Simulation summary

thermal ALD of Cu on Cu(111) from Cu(P(CH3)3)Cp, then N2H4 (doses: 10 Pa for 2 s then 100 Pa for 10 s, with 5 s purges) was studied in a mean-field microkinetic model on optB88-vdW//rev-vdW-DF2 (worse than guessing on published processes) (remark: this model missed its lab check; the precursor already loosens a ligand as it lands; the model has no sink for the precursor's carbon, so any that stays limits growth; self-limited growth), where its net per-cycle Cu growth at 200 °C equals 0.47 atoms/nm², its net per-cycle Cu growth at 300 °C equals 3.4 atoms/nm² and its net per-cycle Cu growth at 400 °C equals 4.3 atoms/nm².